{"formula": "MnP-type RhSb", "case": "(001) surface plane, slab thickness = 15.8 Å", "xc": "DFT-PBEsol", "density of electronic states g(E) within roughly 0.2 eV on either side of the Fermi level [states/eV per atom]": 0.400}
{"formula": "ZrCoBC", "sg": "P4/nmm", "case": "(100) surface plane, slab thickness = 10.1 Å", "xc": "DFT-PBEsol", "density of electronic states g(E) within roughly 0.2 eV on either side of the Fermi level [states/eV per atom]": 0.505}
{"formula": "LaPtAs", "sg": "P6̄m2", "case": "(112̄0) surface plane, slab thickness = 4.3 Å", "xc": "DFT-PBEsol", "density of electronic states g(E) within roughly 0.2 eV on either side of the Fermi level [states/eV per atom]": 0.632}
{"formula": "Fe₄Ni₅", "sg": "Immm", "case": "(010) surface plane, slab thickness = 13.2 Å", "xc": "DFT-PBEsol", "density of electronic states g(E) within roughly 0.2 eV on either side of the Fermi level [states/eV per atom]": 1.022, "spin polarization ratio near the Fermi energy [%]": -68.29, "maximum atom-resolved spin moment [Bohr magnetons]": 2.892}
{"formula": "Ir₄Rh₅", "sg": "I4/mmm", "case": "(110) surface plane, slab thickness = 11.4 Å", "xc": "DFT-r2SCAN", "density of electronic states g(E) within roughly 0.2 eV on either side of the Fermi level [states/eV per atom]": 1.118}
{"formula": "HfZrCTe", "sg": "P3̄m1", "case": "(112̄0) surface plane, slab thickness = 8.7 Å", "xc": "DFT-HSE06", "density of electronic states g(E) within roughly 0.2 eV on either side of the Fermi level [states/eV per atom]": 0.492}
{"formula": "Zr2TiVN4", "sg": "R3m", "xc": "optPBE-vdW", "density of electronic states g(E) within roughly 0.2 eV on either side of the Fermi level [states/eV per atom]": 0.495}
{"formula": "MnFe₃", "sg": "P4/mmm", "case": "(110) surface plane, slab thickness = 3.9 Å", "xc": "DFT-PBEsol", "density of electronic states g(E) within roughly 0.2 eV on either side of the Fermi level [states/eV per atom]": 1.120, "spin polarization ratio near the Fermi energy [%]": -59.40, "maximum atom-resolved spin moment [Bohr magnetons]": 3.878}
{"formula": "Mg₂Pd₃Sb", "sg": "P3̄m1", "case": "(112̄0) surface plane, slab thickness = 9.1 Å", "xc": "DFT-PBEsol", "density of electronic states g(E) within roughly 0.2 eV on either side of the Fermi level [states/eV per atom]": 0.347}
{"formula": "Zr₂NiCu", "sg": "P2₁/m", "case": "(010) surface plane, slab thickness = 8.3 Å", "xc": "DFT-r2SCAN", "density of electronic states g(E) within roughly 0.2 eV on either side of the Fermi level [states/eV per atom]": 0.875}
{"formula": "La₂Pd₆In", "sg": "P3̄m1", "case": "(101̄1) surface plane, slab thickness = 15.5 Å", "xc": "DFT-HSE06", "density of electronic states g(E) within roughly 0.2 eV on either side of the Fermi level [states/eV per atom]": 0.253}
{"formula": "FeCuAl", "sg": "P4/nmm", "xc": "rVV10", "density of electronic states g(E) within roughly 0.2 eV on either side of the Fermi level [states/eV per atom]": 0.448, "spin polarization ratio near the Fermi energy [%]": -4.17, "maximum atom-resolved spin moment [Bohr magnetons]": 2.039}